DFT results

tetragonal CaRh2Al2 (P4/nmm) | GGA-PBEsol (remark: without LO-TO splitting) | highest optical phonon frequency at Γ 358 cm-1
tetragonal NbNi2Al (P4/mmm) | MACE-MPA-0 (machine-learned potential) (remark: without LO-TO splitting) | highest optical phonon frequency at Γ 314 cm-1
tetragonal CoPdSi (P4/nmm) | GGA-PBEsol (remark: without LO-TO splitting) | highest optical phonon frequency at Γ 424 cm-1
orthorhombic Y2Rh2In (Immm) | SevenNet-l3i5 (machine-learned potential) (remark: without LO-TO splitting) | highest optical phonon frequency at Γ 219 cm-1